Rb2Mo7O22 (P1)
functional: r²SCAN
formation energy per atom: -2.1 eV per atom

NiCs<sub>3</sub>SiO<sub>5</sub> (P1)
functional: r2SCAN+U
calculated minimum direct band gap: 1.68 eV

Tl3ScF6 (Fm-3m)
functional: r²SCAN
ρ<sub>calc</sub>: 6.57 g cm⁻³
energy relative to the most stable decomposition products: 45 meV atom⁻¹
cohesion energy: 4.38 eV per atom

BaFe2O4 (P-31m)
functional: r2SCAN+U
total magnetic moment per atom: 0.0 μ_B/atom